DFT results

HSE06 predicts that Bi_Sn (site 3 of 3) in intermetallic Sr2MgPt2Sn3 (space group Cm, no. 8) (1/12 substitution) has a ΔE_sub of 0.42 eV.
PET-OMat-S (machine-learned potential) gives Hg_In (site 1 of 2) in In2PbBr6 (indium lead bromide) (space group R3, no. 146) (1/8 substitution) a ΔE_sub of 1.90 eV.
HSE06 gives Sc_Ge in scheelite zirconium germanate (1/8 substitution) (remark: doubtful: it includes the strain energy of another functional's geometry) a ΔE_sub of -1.69 eV.
OFR2 gives Pb_Si (site 8 of 10) in GeSi10Sn (space group Pmm2, no. 25) (1/20 substitution) (remark: doubtful: it includes the strain energy of another functional's geometry) a ΔE_sub of 1.07 eV.
HSE06 predicts that Sn_Ga in C2GaNb4P (space group P-6m2, no. 187) (1/4 substitution) (remark: doubtful: it includes the strain energy of another functional's geometry) has a ΔE_sub of 0.45 eV.
LDA gives Ru_Rh in RhBiSe (rhodium bismuth selenide) (space group P2_13, no. 198) (1/8 substitution) (remark: doubtful: it includes the strain energy of another functional's geometry) a ΔE_sub of 0.96 eV.
rVV10 gives Ge_In in PtInF6 (platinum indium fluoride) (space group C2/m, no. 12) (1/4 substitution) a ΔE_sub of 0.61 eV.
r2SCAN+SOC gives Si_In in intermetallic Mg2Ni3In3 (space group P6_3/mcm, no. 193) (1/12 substitution) a ΔE_sub of -0.35 eV.
r2SCAN predicts that In_Ti in cubic Laves phase Co2Ti (1/8 substitution) has a ΔE_sub of 1.13 eV.
r2SCAN predicts that Sr_Cs in Br2Cl4Cs2V (space group I4/mmm, no. 139) (1/8 substitution) (remark: doubtful: the reference from which the result counts may be unsound) has a ΔE_sub of -3.07 eV.
LDA predicts that Se_As in As2Bi4S3 (space group P-3m1, no. 164) (1/8 substitution) (remark: doubtful: it includes the strain energy of another functional's geometry) has a ΔE_sub of -0.48 eV.
r2SCAN+D4 predicts that S substituting for Cl in Cs2AgInCl6 (space group I4/mmm) (1 in 18) has a ΔE_sub of 2.89 eV.
r2SCAN gives In_Al in intermetallic LaZnAl (space group P4/nmm, no. 129) (1/8 substitution) a ΔE_sub of 0.07 eV.
BLYP predicts that Nb_Ta in C2N2TaTi3 (space group R-3m, no. 166) (1/4 substitution) (remark: doubtful: it includes the strain energy of another functional's geometry) has a ΔE_sub of 0.08 eV.
PBEsol predicts that Bi substituting for Ge in chalcopyrite CdGeAs2 (space group I-42d) (1 in 10) has a ΔE_sub of 1.14 eV.
optB88-vdW gives Au_Cu in intermetallic YCu4Al2 (space group I4/mmm, no. 139) (1/16 substitution) (remark: doubtful: it includes the strain energy of another functional's geometry) a ΔE_sub of -0.53 eV.
BEEF-vdW gives Ni_Hf (4-fold site) in Hf3Ge2 (hafnium germanide) (space group P4/mbm, no. 127) (1/18 substitution) (remark: doubtful: it includes the strain energy of another functional's geometry) a ΔE_sub of 1.40 eV.
HSE06 predicts that Cu_Ag (site 1 of 2) in intermetallic PtAg3 (space group I4/mmm, no. 139) (1/24 substitution) (remark: doubtful: it includes the strain energy of another functional's geometry) has a ΔE_sub of 0.10 eV.
PBEsol gives Br_Te (4-fold site) in K2Te5 (potassium telluride) (space group C2/m, no. 12) (1/20 substitution) (remark: doubtful) a ΔE_sub of -0.02 eV.
r2SCAN gives substitutional vanadium on the Mn site in Co2FeGa2Ir2Mn (space group P-4m2, no. 115) (1/4 substitution) a ΔE_sub of -0.51 eV.
PBEsol predicts that Au_Cu in NiAs-type CuSn (space group P6_3/mmc, no. 194) (1/16 substitution) has a ΔE_sub of -0.27 eV.
BEEF-vdW predicts that Fe substituting for Cu (site 3 of 3) in TiCu3Zn4 (space group P4/mmm) (1 in 12) (remark: doubtful: it includes the strain energy of another functional's geometry) has a ΔE_sub of 0.87 eV.
PBEsol predicts that S_As (site 4 of 6) in Al4As6BIn (space group P3m1, no. 156) (1/24 substitution) (remark: doubtful) has a ΔE_sub of -0.05 eV.
PBEsol predicts that P_Te (site 1 of 2) in As3CuTe4Y8 (space group R-3m, no. 166) (1/8 substitution) (remark: doubtful: it includes the strain energy of another functional's geometry) has a ΔE_sub of -0.18 eV.
HSE06 predicts that Pb_Ge in CoAlGe (cobalt aluminum germanide) (space group P4/nmm, no. 129) (1/8 substitution) has a ΔE_sub of 1.44 eV.
r2SCAN+SOC predicts that La_Ca in intermetallic CaAl4 (space group I4/mmm, no. 139) (1/9 substitution) has a ΔE_sub of -0.80 eV.
HSE06+D3(BJ) gives Al_Pt (next to 6 S) in Pt2S5Se3Sn2 (space group P3m1, no. 156) (1/6 substitution) (remark: doubtful: it includes the strain energy of another functional's geometry) a ΔE_sub of -1.35 eV.
r2SCAN+rVV10 gives Co substituting for Cu in La2AuCu2 (space group P4/mbm) (1 in 12) (remark: doubtful: it includes the strain energy of another functional's geometry) a ΔE_sub of 0.30 eV.
r2SCAN+SOC predicts that C_B in Mg2B (magnesium boride) (space group P-3m1, no. 164) (1/18 substitution) (remark: doubtful: it includes the strain energy of another functional's geometry) has a ΔE_sub of 0.70 eV.
WC gives Cu_Co in CoNiSi4 (cobalt nickel silicide) (space group Pmmn, no. 59) (1/4 substitution) (remark: doubtful: it includes the strain energy of another functional's geometry) a ΔE_sub of 2.32 eV.
r2SCAN+rVV10 gives S_N (3-fold site) in ditungsten trinitride (space group P6_3/mmc, no. 194) (1/24 substitution) a ΔE_sub of -1.70 eV.
PET-OMat-S (machine-learned potential) predicts that As_Ge in Pd6Cu2Ge (palladium copper germanide) (space group C2/m, no. 12) (1/4 substitution) has a ΔE_sub of 0.49 eV.